Task: estimate the r2SCAN result for Ti substituting for Co at the Σ5 (310)[001] symmetric tilt grain boundary in fluorite CoSi2 (1.12 solute atoms per nm²) (remark: a lower structure may exist; a lower, rearranged form isn't counted).
Answer: closest Ti-Si approach 2.51 Å, closest Ti-Co approach 2.66 Å, Ti solute Bader net charge 1.32 e and change in grain boundary normal expansion with respect to the clean boundary 0.01 Å